Computed values

orthorhombic palladium monosilicide was studied in PBEsol+DMFT, where its largest lasting moment of a d shell in the paramagnet equals 0.006 μB, its largest instantaneous moment of a d shell equals 0.779 μB and its mass enhancement of the quasiparticles equals 1.012. As measured, unstrained CdS (greenockite, P63mc) has a band gap of 2.4 eV. CdS [P42/mnm] (-3.6% uniaxial strain along [110], other dimensions held) was studied in HSE, where its calculated band gap equals 2.02 eV. Within HSE, Ruddlesden-Popper ZrBa2O4 (-4.5% biaxial (001) strain at constant perpendicular cell length) is found to have a calculated band gap of 4.78 eV. Within r²SCAN, Ru4Ca2Sr2SiGe3 [I4mm] (+0.8% biaxial strain parallel to (001)) is found to have a strain normal to the (001) plane of -0.982 %.